crystal, symmetry, system, method, remark, result
hexagonal GaSiSe, No. 186, -, r2SCAN+D4, -, formation energy -0.45 eV/atom
rhombohedral BiLaO₃, No. 166, -, r2SCAN, -, formation energy -2.49 eV/atom
Ni8Ti7TaO24, R3, -, r2SCAN, the magnetic order is undecided, largest atomic moment 1.60 μB; magnetisation 0.43 T; size of the spin polarisation at Fermi level 100 %; lead of parallel spins over the best other order 0.0 meV per magnetic atom
HgCd3Ta4O14, C2/m, (010) surface, r2SCAN, -, surface energy 1.89 J/m2
tetragonal Pt₂Pd₅Cr₄Mg, No. 123, -, r2SCAN, -, density 10.88 g/cm³; energy above competing phases -1 meV/atom; cohesive energy 4.33 eV/atom; states at Fermi level 0.72 per eV per atom
hexagonal Hf₄U₂NaP₇, No. 187, -, r2SCAN, the magnetic order is undecided, lead of parallel spins over the best other order -2 meV per magnetic atom
Ba5SrMg2Si4O16, P3m1, -, r2SCAN, -, formation energy -3.23 eV/atom
CsNb2O4, Pmmn, "(100) surface, slab: large", "learned potential, on a structure that it relaxed and DFT didn't", -, "adsorption energy of CO by a learned potential, on a structure that it relaxed and DFT didn't -0.34 eV"
trigonal RbB₅C₇N₄, No. 156, -, r2SCAN, -, net magnetic moment 0.00 μB/atom
cubic Pb₇Pt₃, No. 229, -, r2SCAN, -, density 13.28 g/cm³; energy above competing phases 61 meV/atom; cohesive energy 3.83 eV/atom; states at Fermi level 0.59 per eV per atom
tetragonal ZrScN₂, No. 141, interstitial H atom (Hᵢ), revTPSS, -, change of the cell's net moment with one H atom added 0.00 μB
tetragonal Zr₂SiAsS₂(001) slab, No. 115, -, r2SCAN, -, work function 4.60 eV